hydroxylated α-quartz SiO2(0001) (9.7 geminal silanols/nm²), etch step (*O)2SiF2 + CF4(g) → (*O)SiF3 + *OCF3 (CF4 breaking the Si-O back bond), A_cell = 1.44 nm² by r2SCAN+rVV10 -> vibrational zero-point correction to ΔE‡ with respect to the pre-reaction adsorption complex 0.00 eV, ZPE correction to E_TS (referenced to the separated reactants) 0.01 eV, ZPE correction to E_ads (before reaction) 0.01 eV, ZPE correction to ΔE_rxn (product relative to separated reactants) 0.05 eV
Si(111) with every top Si atom bearing a single H, etch step (*Si)3SiF + HF(g) + HF(g) → (*Si)2SiF2 + *SiH + HF(g) (HF breaking the Si-Si back bond, with a second HF as the proton's relay), 1.15 nm² slab cell by r2SCAN+rVV10 -> change in zero-point energy from the adsorbed state to the transition state -0.14 eV, ZPE(TS) − ZPE(separated reactants) 0.01 eV, ΔZPE for co-adsorbing both reactant molecules prior to reaction 0.15 eV, ΔZPE of reaction (separated reactants → separated products) 0.03 eV
H-covered Si(001)-2×1, reaction PH3(g) + H* → PH2* + H2(g) (exchange with a surface group; the two bonds swap partners) at a surface Ge atom next to Ge, 2.36 nm² cell by r2SCAN+rVV10 -> ΔE_ZPE of the intrinsic activation barrier (adsorbed state → TS) -0.09 eV, zero-point correction to E_TS, with the separated reactants as the zero of energy -0.04 eV, ΔZPE_ads before reaction 0.05 eV, ΔZPE of reaction (separated reactants → separated products) -0.10 eV